Simulation summary

[r²SCAN+rVV10] MgCdPo2 in R3m, No. 160: calculated bandgap energy = 0.6 eV
[r²SCANh] Mg7CdZn24O32 in P1, No. 1: calculated bandgap energy = 2.6 eV
[r²SCAN] Ni in Fm-3m, (331) surface: surface energy = 2.5 J m-2 [expt.: Ni (Fm-3m): mean surface energy = 2.28 J/m² (solid-vapor surface)]
[r²SCAN] SrCu9Ge4 in I4/mcm: net magnetic moment μ = 0.0 μB per atom